crystal; symmetry; method; result
Mg3NpZr2N6; C2/m; HSE06; theoretical smallest direct gap 1.25 eV
Zn7V3O19SH3; P63mc; HSE06; "theoretical smallest direct gap 4.35 eV; theoretical energy gap including spin-orbit interaction 4.33 eV"